## InGaP2(001) contacted by NiB
r2SCAN with HSE06 band edges results
remark: this method failed its lab check
electron barrier: 0.77 eV
hole barrier: 0.96 eV

## ZnS(001) contacted by WB2
r²SCAN results
interface energy: 1.62 J/m²

## IrRh on amorphous SiO2
r²SCAN results
remark: a learned potential made the glass
effective work function: 4.704 eV
work function of the parted electrode: 4.844 eV
unrelaxed work of separation: 0.594 J/m²

## Cs2P3(001)/4H SiC(10-10) heterojunction
r2SCAN+rVV10 with HSE06 band edges results
valence offset (film less substrate): 1.70 eV
conduction offset (film less substrate): -0.05 eV

## Ta2AlC on CdTe(001)
r2SCAN with HSE06 band edges results
remark: this method failed its lab check
electron barrier: 0.51 eV
hole barrier: 0.73 eV

## Ge(110) contacted by PdCu
r²SCAN results
interface energy: -0.47 J/m²

## SrTl(110) deposited on SrAgP(10-10)
r2SCAN+rVV10 with HSE06 band edges results
remark: this method failed a lab check: a barrier's change between two metals on one substrate
electron barrier: 0.79 eV
hole barrier: 0.15 eV

## bilayer with WSTe on top of PtSSe
HSE06 with r2SCAN's spin-orbit shift results
calculated lower sheet's gap: 2.111 eV
calculated upper sheet's gap: 1.649 eV

## bilayer with BiBrTe on top of HfSe2
r2SCAN+rVV10 results
binding energy: 12.57 meV/Å²
spacing: 3.569 Å
interface dipole: -0.068 eV

## Ga2Se3(010)/PbSe(110) heterojunction
r2SCAN+rVV10 with HSE06 band edges results
valence offset (film less substrate): -0.21 eV

## Ni(100)/single-layer MoTe2 contact
r2SCAN+rVV10 results
unrelaxed work of separation: 1.552 J/m²
spacing: 2.288 Å
work function of the contact: 5.054 eV
change of vacuum level on adding the sheet: -0.740 eV

## ε-GaSe(0001) covered by SnS2(0001)
r2SCAN+rVV10 results
work of separation: 0.27 J/m²
shortest distance across: 3.70 Å
interface dipole: 0.21 eV

## interface between Au(001) and Al2O3(100) (β-gallia type)
r2SCAN+rVV10 results
spacing: 2.84 Å

## Td-MoTe2/single-layer GaTe contact
r2SCAN+rVV10 with HSE06 band edges results
remark: this method failed a lab check: a barrier's change between two contacts, against spectra
electron barrier: 1.249 eV
hole barrier: 0.874 eV

## HgIn(01-12) deposited on Cu2CdSnTe4(103)
r2SCAN+rVV10 with HSE06 band edges results
remark: this method failed a lab check: a barrier's change between two metals on one substrate
electron barrier: 0.20 eV
hole barrier: 0.31 eV

## Ge(111) contacted by Hf2Ga
r²SCAN results
interface energy: 0.15 J/m²